## gas-phase reaction Fe(CO)4(SMe2) → Fe(CO)3(SMe2) + CO
a collision-limit estimate on CCSD(T)//PBE0-D3(BJ) results
remark: not checked against measurements; a ground state's spin is unsure; a large T1 diagnostic
maximum possible log10 k∞ at 200 °C, k∞ in s⁻¹: 3.0
maximum possible log10 k∞ at 300 °C, k∞ in s⁻¹: 5.9
maximum possible log10 k∞ at 400 °C, k∞ in s⁻¹: 8.0

## amorphous Sc2O3, reaction Sc-O + H2O → Sc-OH + H-O of one molecule with one Sc-O bond, at one 2.31 Å bond picked as typical, with the attacked Sc bonded to 7 O, and the leaving O to 4 Sc at angles of 90°, 100° and 132° to the bond
PBE0-D3(BJ) on r²SCAN+rVV10 geometries results
remark: barely checked against measurements; a learned potential made the glass; other bonds change too; probably about 0.2 eV too low, to judge by coupled cluster on molecules; the search is unsure in glasses with a metal; includes the molecule's move from another atom, where it may react more easily; a higher saddle may lie on the way
E_TS − E(lowest state of the molecule beside the bond): 0.82 eV

## Al3Ir (space group P63/mmc), r2SCAN structure
r²SCAN with spin–orbit coupling + Boltzmann transport with a constant relaxation time results
remark: the same calculation in r2SCAN missed its lab check on Hall coefficients for a constant mean free path; a component's sign depends on the scattering that is assumed
ordinary Hall coefficient for B ∥ a and ω_cτ ≪ 1 at 295 K (R_H < 0 for electrons): 10.2 ×10⁻¹⁰ m³/C
295 K low-field ordinary Hall coefficient (B along c, electrons negative, holes positive): 20.5 ×10⁻¹⁰ m³/C
orientation-averaged normal Hall coefficient at 295 K (low field, negative for n-type conduction): 13.6 ×10⁻¹⁰ m³/C

## gaseous Pd(O2CH), name: (formato)palladium
CCSD(T)//ωB97X-D3(BJ) results
remark: not checked against measurements
vertical IE: 9.60 eV
adiabatic electron affinity EA_ad (anion undergoes rearrangement): 1.55 eV
vertical detachment energy of the rearranged anion: 2.16 eV

## amorphous SiO2 with 4.1 OH per nm², reaction [C2H3O2]* + Ru(dmbd)(CO)3 → [C2H3O2]Ru(dmbd)(CO)2* + CO (Ru(dmbd)(CO)3 = tricarbonyl(2,3-dimethylbutadiene)ruthenium) at a full inhibitor layer of acetic acid (bound by AcOH + OH* → C2H3O2* + H2O; 3.4 per nm²), 1.45 nm² cell, gas at 10 Pa
transition-state theory on ωB97M-V//r²SCAN+rVV10 results
remark: not checked against measurements; an unconfirmed saddle; one patch of a glass that a learned potential made; the slab has a lower form; with estimated vibrations
log10 of the net turnover frequency in s⁻¹ at 150 °C, neglecting competing reactions: -11.2
log10 of the net turnover frequency in s⁻¹ at 250 °C, neglecting competing reactions: -9.2
log10 of the net turnover frequency in s⁻¹ at 350 °C, neglecting competing reactions: -7.7

## the gas-phase reaction Ti(C5Me5)Et3 → Ti(C5Me5)Et2 + Et
a collision-limit estimate on ωB97M-V//PBE0-D3(BJ) results
remark: not checked against measurements
maximum possible log10 k∞ at 200 °C, k∞ in s⁻¹: -2.9
maximum possible log10 k∞ at 300 °C, k∞ in s⁻¹: 1.0
maximum possible log10 k∞ at 400 °C, k∞ in s⁻¹: 3.7

## epsilon-HfH2 (space group I4/mmm), r2SCAN structure
r2SCAN results
ρ₀λ product along a (constant mean free path approximation): 19.0 ×10⁻¹⁶ Ω m²
resistivity–mean free path product for transport along c, constant-λ approximation: 18.1 ×10⁻¹⁶ Ω m²
ρλ product (constant mean free path, from the direction-averaged conductivity): 18.7 ×10⁻¹⁶ Ω m²

## copper dialuminide (space group I4/mcm), nickel diffusing by the vacancy mechanism, on Al's site, paired with a vacancy of Al, rich limits set by the pure elements or spontaneous vacancies, ignoring other compounds
optB86b-vdW on r²SCAN geometries results
remark: the same calculation in r2SCAN missed its lab check; diffusion in real samples may be far faster
E_a for diffusion, equilibrium c_v, Cu-rich: 1.77 eV
E_a for diffusion, equilibrium c_v, Al-rich: 2.01 eV

## V_O in TaN(001)/a-SiO2/TaN(001) with 4.0×10¹⁴ cm⁻² extra O, 3.9 Å from the electrode's outer plane at interface 1, in the amorphous SiO2, at a site bonded to 2 Si, 8.0×10¹³ per cm²
HSE06 results
remark: one site in one model; not checked against measurements
E_form (E_F = electrode Fermi level, μ referenced to molecular O2): 5.22 eV
O transfer energy from this site to the nearer interface (negative = favourable): 1.85 eV

## vitreous Si2N2O, reaction Si-O + NH3 → Si-NH2 + H-O of one molecule with one Si-O bond, at one 1.61 Å bond picked as typical, with the attacked Si bonded to 3 O and 1 N, and the leaving O to 2 Si at an angle of 122° to the bond
rev-vdW-DF2 on r²SCAN+rVV10 geometries results
remark: not checked against measurements; a learned potential made the glass; other bonds change too
energy of the molecular precursor state relative to the gas-phase molecule plus the empty glass: 0.26 eV

## an extra Ru atom in organosilicate glass (SiCOH) with CH2 as a quarter of its bridges, charge +1, Fermi level at mid-gap, mean over cells' lowest sites
PBEsol on r²SCAN geometries results
remark: not checked against measurements; the glass is a bond-switching model
solution energy referenced to bulk Ru: 6.34 eV
E_sol vs. isolated Ru atom: -1.43 eV

## isolated neutral Ar–Co atom pair, lowest electronic state found, spin-unrestricted
scalar-relativistic r²SCAN results
⟨S²⟩ at 1.8 Å: 1.31
⟨S²⟩ at 2 Å: 3.76
⟨S²⟩ at 2.2 Å: 3.76
⟨S²⟩ at 2.4 Å: 3.76
⟨S²⟩ at 2.6 Å: 3.76
⟨S²⟩ at 2.8 Å: 3.76

## gaseous InCl2I, name: dichloroiodoindium
binary-encounter-Bethe (BEB) theory on Hartree-Fock orbitals with an ωB97M-V threshold results
remark: not checked against measurements
total electron-impact ionization cross section at 100 eV: 13.6 Å²
total electron-impact ionization cross section at 200 eV: 10.6 Å²
total electron-impact ionization cross section at 500 eV: 6.18 Å²
total electron-impact ionization cross section at 1000 eV: 3.75 Å²

## N2H4* on NH-precovered Ir(111), 7.8 NH nm⁻², 1.03 nm² cell
rev-vdW-DF2 results
remark: this method missed its lab check on clean surfaces; the layer rearranges into a higher form than its reference, and a lower one may exist
chemisorption or physisorption energy (negative if bound): -0.77 eV
adsorption energy penalty vs. the clean surface (positive = weaker binding): 0.96 eV

## isolated neutral F–Mg atom pair, lowest electronic state found, spin-unrestricted
scalar-relativistic r²SCAN results
remark: the basis may hold a barely bound electron too tightly
⟨S²⟩ at 0.125 Å: 0.76

## gaseous AlH2(OH2), name: aquadihydridoaluminium
ωB97M-V without VV10//ωB97X-D3(BJ) results
dipole moment: 4.18 D

## elemental ruthenium, complex formed by substitutional chromium and a ruthenium vacancy, in the lowest form on its migration path
RPBE results
remark: a rival form or path lies close; the same calculation in PBEsol missed its lab check
lowest eigenvalue of the elastic dipole tensor (positive for lattice expansion): -11.2 eV
P_2, elastic dipole tensor eigenvalue with P_1 ≤ P_2 ≤ P_3 (positive for expansion): -10.6 eV
highest principal component of the elastic dipole tensor, P_max (positive for expansion of the host): -10.6 eV

## gaseous MoO(OEt)⁻, triplet, anion of: ethoxooxomolybdenum
ωB97M-V//ωB97X-D3(BJ) results
electronic energy difference E(quintet) − E(triplet): 0.48 eV

## amorphous Ga-Zn oxide (Ga:Zn = 1:1), O atom (bonded to 1 Ga and 2 Zn; 2.57 Å from the defect) at an O vacancy (charge 0; the missing O was bonded to 2 Ga and 2 Zn; nearest metals Ga at 1.4 Å, Ga at 1.6 Å, Zn at 2.3 Å, Zn at 2.8 Å and Zn at 2.9 Å)
r2SCAN results
remark: such values missed their lab check; a learned potential made the glass
nuclear quadrupole coupling constant C_Q of ¹⁷O: 5.43 MHz
quadrupolar asymmetry: 0.24

## N on O's site in amorphous In-Ga-Zn oxide (In:Ga:Zn = 10:1:1), charge 0, with N bonded to Ga at 1.87 Å, Zn at 1.95 Å, In at 2.20 Å
r2SCAN results
remark: a learned potential made the glass
atoms-in-molecules (AIM) charge on that nitrogen atom: -1.13 e

## amorphous InGaZnO4 of low density (4.75 g/cm³), Zn atom (bonded to 4 O at 1.86 to 2.13 Å), defect-free, quenched sample 5
r²SCAN with semicore states results
remark: such values missed their lab check; a learned potential made the glass
⁶⁷Zn quadrupole coupling constant (C_Q): -41.0 MHz

## amorphous multicomponent oxide with In, Ga and Zn cations in a mole ratio of 2:1:1, O atom (bonded to 1 In and 3 Zn; 3.56 Å from the defect) at interstitial H (charge -1; as a hydroxyl; nearest metals Zn at 2.3 Å, In at 2.6 Å, In at 2.7 Å, In at 3.0 Å and In at 3.0 Å)
r2SCAN results
remark: not checked against measurements; a learned potential made the glass; it may ionize in a larger cell; metals trap two of the electrons, and in HSE06 such forms are almost never as stable as charge +1; without the cell's charged background, about 0.2 eV higher per unit of positive charge; with the core hole its sign may differ
initial-state O 1s core-level binding energy shift relative to the O average in the defect-free film: 0.01 eV
initial-state O 1s core-level binding energy shift relative to the same atom in the defect-free structure: 0.01 eV

## diamond cubic Si (space group Fd-3m), N on Si's site next to interstitial C, in its lowest form at each charge
r2SCAN results
(-1/0) CTL above the VBM: 0.70 eV
pressure coefficient of ε(0/-1) − E_V: -15 meV/GPa
pressure coefficient of the energy separation from the (0/-1) level up to the CBM: -2 meV/GPa

## the gas-phase reaction LaI3 → LaI2 + I
ωB97M-V//PBE0-D3(BJ) results
remark: not checked against measurements
enthalpy of bond dissociation at 298 K: 372.8 kJ/mol
reaction Gibbs free energy at 298 K and 1 bar: 334 kJ/mol
reaction Gibbs free energy at 500 K and 1 bar: 306 kJ/mol
reaction Gibbs free energy at 700 K and 1 bar: 277 kJ/mol